Simulation summary

r2SCAN gives the (11-20) surface of TiRhZn (P-3m1) a surface energy σ of 1.8 J m-2. r2SCAN predicts that the (-121) face of triclinic ordered ZnGe0.5Si0.5As0.125P1.875 (P1, no. 1) has a surface energy σ of 1.0 J m-2. r2SCAN predicts that the (10-10) surface of PtPb (P63/mmc) has a surface energy σ of 0.7 J m-2. r2SCAN+rVV10 gives the (10-2) surface of Ag3SnTe3 (P21/c) (remark: perhaps lowered by a distortion) a surface energy σ of 0.3 J m-2. r2SCAN predicts that the (101) face of orthorhombic GdNiC2 (Amm2, no. 38) has a surface energy σ of 1.7 J m-2. r2SCAN+rVV10 predicts that the (130) face of orthorhombic Na5BaI7 (Cmcm, no. 63) has a surface energy σ of 0.2 J m-2. r2SCAN gives the (01-12) face of rhombohedral Fe6CoAl (R-3m, no. 166) a surface energy σ of 2.6 J m-2. r2SCAN+rVV10 predicts that the (101) face of triclinic Cu2ZnSnTe3Se (P1, no. 1) has a surface energy σ of 0.5 J m-2. r2SCAN gives the (11-22) face of hexagonal Zr4Al3 (P6/mmm, no. 191) a surface energy σ of 2.0 J m-2. r2SCAN gives the (210) face of cubic Er3Pd8Sb4 (Fm-3m, no. 225) a surface energy σ of 1.2 J m-2. r2SCAN gives the (010) surface of Fe4Rh3 (C2/m) a surface energy σ of 2.3 J m-2. r2SCAN gives the (10-10) face of hexagonal SrAu5 (P6/mmm, no. 191) a surface energy σ of 0.9 J m-2. RPBE predicts that the (110) surface of Pd5Ge (C2/m) has a surface energy σ of 1.0 J m-2. r2SCAN gives the (001) face of double perovskite Sr2LuNbO6 a surface energy σ of 1.2 J m-2. r2SCAN gives the (110) face of cubic VGe (P213, no. 198) a surface energy σ of 1.7 J m-2. r2SCAN+rVV10 predicts that the (211) face of tetragonal Y2Cu2Ag (P4/mbm, no. 127) has a surface energy σ of 1.3 J m-2.